Computed values

*CHCHCHCHCO → *CCHCHCHCO + *H over Rh(111) was studied in RPBE//rev-vdW-DF2, where its activation energy from the adsorbed reactant equals 0.63 eV.

Mo(110): MoO₂(acac)* -> MoO₂* + acac* (acac: acetylacetonate) was studied in RPBE//rev-vdW-DF2 (remark: the barrier may be too low, as DFT didn't follow the whole path; an earlier saddle may be higher), where its activation energy from the adsorbed reactant equals 0.42 eV.

Within optB88-vdW//rev-vdW-DF2, the reaction SiH2SiH2* → 2 SiH2* on Si-terminated C49-TiSi2(021) (axes a < c < b) (remark: the same calculation in rev-vdW-DF2 missed its lab check; the saddle has no imaginary mode on a rigid slab; an earlier saddle may be higher) is found to have an activation energy from the adsorbed reactant of 0.81 eV.

Within optB88-vdW//rev-vdW-DF2, *CH₃C(CH)CH₂ → *CH₂C(CH)CH₂ + *H over Ru(10-15) (remark: the same calculation in rev-vdW-DF2 missed its lab check) is found to have an activation energy from the adsorbed reactant of 0.16 eV.

*CH₂CHCCH → *CHCHCCH + *H over Ir(211) was studied in r2SCAN+rVV10//rev-vdW-DF2 (remark: the same calculation in rev-vdW-DF2 missed its lab check), where its activation energy from the adsorbed reactant equals 0.63 eV and its energy of the activated complex relative to the reactant in the gas phase equals -4.18 eV.

NCHCHN(ads) → CHCHN(ads) + N(ads) on NiAl(110) with mixed Al/Ni termination was studied in optB88-vdW//rev-vdW-DF2 (remark: the same calculation in rev-vdW-DF2 missed its lab check), where its activation energy from the adsorbed reactant equals 1.82 eV.